Calculations on the (110) surface plane of In8Sn3 (space group C2/m) (13.0 Å film) with WC (remark: doubtful: it includes the strain energy of another functional's geometry) yield a surface energy per unit area of 0.5 J m-2.
Calculations on the (11-20) surface plane of WC-type RuB (7.1 Å film) with HSE06 hybrid DFT (remark: doubtful: it includes the strain energy of another functional's geometry) yield a surface energy per unit area of 3.2 J m-2.
With HSE06 hybrid DFT, we obtain for the (010) surface plane of Sc2MnFeCGe2 (space group Cm) (3.7 Å film) (remark: doubtful: it includes the strain energy of another functional's geometry) a surface energy per unit area of 1.6 J m-2.
Calculations on the (110) surface plane of MgS2 (space group Pa-3) (8.6 Å film) with PBEsol+D3 (remark: doubtful: it includes the strain energy of another functional's geometry) yield a surface energy per unit area of 1.1 J m-2.
With GGA-PBEsol, we obtain for the (010) surface plane of Ta10Nb3 (space group P-1) (16.2 Å film) a surface energy per unit area of 2.9 J m-2.
With BLYP, we obtain for the (100) surface plane of tetragonal CsSrCl3 (3.9 Å film) a surface energy per unit area of 0.3 J m-2.
With r2SCAN meta-GGA, we obtain for the (100) surface plane of WCo2Ni (space group I4/mmm) (3.6 Å film) a surface energy per unit area of 3.3 J m-2.
With HSE03, we obtain for the (001) surface plane of Nb2Co7 (space group C2/m) (11.7 Å film) (remark: doubtful: it includes the strain energy of another functional's geometry) a surface energy per unit area of 2.2 J m-2.
Calculations on the (101) surface plane of SrCo2Sb2 (space group I4/mmm) (8.0 Å film) with r2SCAN meta-GGA yield a surface energy per unit area of 0.7 J m-2.
Calculations on the (100) surface plane of Fe2MnGeN (space group I4/mcm) (5.1 Å film) with MACE-MPA-0 (machine-learned potential) (remark: not the ground state) yield a surface energy per unit area of 1.3 J m-2.
Calculations on the (010) surface of Cs2WO2F4 (space group C2/m) (9.2 Å film) with r2SCAN meta-GGA yield a surface energy per unit area of 0.2 J m-2.
Calculations on the (110) surface of Zr (space group Fm-3m) (14.2 Å film) with PET-OMAD-S (machine-learned potential) yield a surface energy per unit area of 1.7 J m-2. In experiments on Zr (α (hcp), P63/mmc), the mean surface energy is 1.9 J/m².
With HSE06 hybrid DFT, we obtain for the (110) surface plane of Rh8Cu (space group I4/mmm) (5.6 Å film) (remark: doubtful: it includes the strain energy of another functional's geometry) a surface energy per unit area of 2.3 J m-2.
With SevenNet-l3i5 (machine-learned potential), we obtain for the (100) surface plane of Cd2OSe (space group Pnma) (6.0 Å film) a surface energy per unit area of 0.2 J m-2.
With HSE06 hybrid DFT, we obtain for the (100) surface plane of LaRu2GeP (space group I4mm) (8.3 Å film) (remark: doubtful: it includes the strain energy of another functional's geometry) a surface energy per unit area of 1.9 J m-2.
Calculations on the (100) surface plane of ThPd2Ge2 (space group I4/mmm) (6.4 Å film) with MS-PBEl (remark: doubtful: it includes the strain energy of another functional's geometry) yield a surface energy per unit area of 1.5 J m-2.